{"formula": "NdPdSn", "sg": "P-62m", "case": "119Sn Mössbauer spectrum", "xc": "r²SCAN", "δ(Sn) relative to CaSnO₃ or SnO₂ [mm/s]": 1.77, "Mössbauer quadrupole splitting of tin [mm/s]": -0.82, "electric field gradient V_zz at Sn [×10²¹ V/m²]": 9.75, "Sn quadrupolar asymmetry parameter η_Q": 0.29}
{"formula": "MgSnGeO₅", "sg": "C2/c, monoclinic", "case": "Mössbauer signal from 119Sn nuclei", "xc": "r²SCAN", "δ(Sn) relative to CaSnO₃ or SnO₂ [mm/s]": 0.05, "Mössbauer quadrupole splitting of tin [mm/s]": 0.82, "electric field gradient V_zz at Sn [×10²¹ V/m²]": -8.92, "Sn quadrupolar asymmetry parameter η_Q": 0.84}
{"formula": "TlSn₂VBr₈", "sg": "P1̄, triclinic", "case": "Mössbauer signal from 119Sn nuclei", "xc": "r2SCAN+rVV10", "δ(Sn) relative to CaSnO₃ or SnO₂ [mm/s]": 3.88, "Mössbauer quadrupole splitting of tin [mm/s]": 0.57, "electric field gradient V_zz at Sn [×10²¹ V/m²]": -6.79, "Sn quadrupolar asymmetry parameter η_Q": 0.24}
{"formula": "Y₂Zn₂Sn", "sg": "Cmmm, orthorhombic", "case": "Mössbauer signal from 119Sn nuclei", "xc": "r²SCAN", "δ(Sn) relative to CaSnO₃ or SnO₂ [mm/s]": 1.81, "Mössbauer quadrupole splitting of tin [mm/s]": 1.26, "electric field gradient V_zz at Sn [×10²¹ V/m²]": -14.2, "Sn quadrupolar asymmetry parameter η_Q": 0.69}
{"formula": "Ba2ZrSnO6", "sg": "Fm-3m", "case": "119Sn Mössbauer spectrum", "xc": "r²SCAN", "δ(Sn) relative to CaSnO₃ or SnO₂ [mm/s]": 0.06, "Mössbauer quadrupole splitting of tin [mm/s]": 0.00}
{"formula": "Cu₅Sn", "sg": "C2/m, monoclinic", "case": "Mössbauer signal from 119Sn nuclei", "xc": "r²SCAN", "δ(Sn) relative to CaSnO₃ or SnO₂ [mm/s]": 1.54, "Mössbauer quadrupole splitting of tin [mm/s]": 0.28, "electric field gradient V_zz at Sn [×10²¹ V/m²]": -3.10, "Sn quadrupolar asymmetry parameter η_Q": 0.69}
{"formula": "Mn₅SnCl₁₂", "sg": "C2/m, monoclinic", "case": "Mössbauer signal from 119Sn nuclei", "xc": "r2SCAN+rVV10", "δ(Sn) relative to CaSnO₃ or SnO₂ [mm/s]": 4.41, "Mössbauer quadrupole splitting of tin [mm/s]": -0.26, "electric field gradient V_zz at Sn [×10²¹ V/m²]": 3.14, "Sn quadrupolar asymmetry parameter η_Q": 0.01}
{"formula": "CuSnF₅", "sg": "C2/c, monoclinic", "case": "Mössbauer signal from 119Sn nuclei", "xc": "r²SCAN", "δ(Sn) relative to CaSnO₃ or SnO₂ [mm/s]": 0.17, "Mössbauer quadrupole splitting of tin [mm/s]": -1.31, "electric field gradient V_zz at Sn [×10²¹ V/m²]": 15.1, "Sn quadrupolar asymmetry parameter η_Q": 0.52}
{"formula": "Ni₉Zn₂Sn", "sg": "P4/mmm, tetragonal", "case": "Mössbauer signal from 119Sn nuclei", "xc": "r²SCAN", "δ(Sn) relative to CaSnO₃ or SnO₂ [mm/s]": 1.38, "Mössbauer quadrupole splitting of tin [mm/s]": -0.08, "electric field gradient V_zz at Sn [×10²¹ V/m²]": 0.91, "Sn quadrupolar asymmetry parameter η_Q": 0.00}
{"formula": "K₄Pa₃SnO₁₂", "sg": "Im3̄m, cubic", "case": "Mössbauer signal from 119Sn nuclei", "xc": "r²SCAN", "δ(Sn) relative to CaSnO₃ or SnO₂ [mm/s]": 0.18, "Mössbauer quadrupole splitting of tin [mm/s]": 0.00}
{"formula": "V₂Ni₉Sn", "sg": "P4/mmm, tetragonal", "case": "Mössbauer signal from 119Sn nuclei", "xc": "r²SCAN", "δ(Sn) relative to CaSnO₃ or SnO₂ [mm/s]": 1.35, "Mössbauer quadrupole splitting of tin [mm/s]": -0.15, "electric field gradient V_zz at Sn [×10²¹ V/m²]": 1.86, "Sn quadrupolar asymmetry parameter η_Q": 0.00}
{"formula": "Hf₂Pd₉Sn", "sg": "P4/mmm, tetragonal", "case": "Mössbauer signal from 119Sn nuclei", "xc": "r²SCAN", "δ(Sn) relative to CaSnO₃ or SnO₂ [mm/s]": 1.73, "Mössbauer quadrupole splitting of tin [mm/s]": -0.13, "electric field gradient V_zz at Sn [×10²¹ V/m²]": 1.56, "Sn quadrupolar asymmetry parameter η_Q": 0.00}